PBEsol on rescaled r2SCAN geometries gives O trapped at a vacancy of N in NbN (space group P-6m2, #187) (remark: not checked against measurements) a log10 of the vacancy concentration per host atom required to trap 50% of the O at 100 °C of -83.7, a log10 of the vacancy concentration per host atom required to trap 50% of the O at 400 °C of -46.7 and a log10 of the vacancy concentration per host atom required to trap 50% of the O at 800 °C of -29.6.